[r2SCAN+rVV10] α-cristobalite SiO2(101) surface with 4.9 single silanol groups per nm², band of the Si-O stretch of O bonded to Hf and Si (mixed with the bend of OH bonded to Hf and Si; Hf-O stretch of O bonded to Hf and Si; one mode per cell) at the reacting site before the step O-HfCl(OH)2* + H2O → O-Hf(OH)3* + HCl (earlier: HfCl4 binds at O-H and loses Cl as HCl, then H2O replaces the grafted group's Cl with OH, releasing HCl (twice)), lateral cell size 1.6 nm² (remark: such values missed their lab check in r2SCAN+rVV10): harmonic vibrational wavenumber ν̃ = 1043 1/cm, harmonic vibrational frequency upon H-to-D isotopic substitution = 1036 1/cm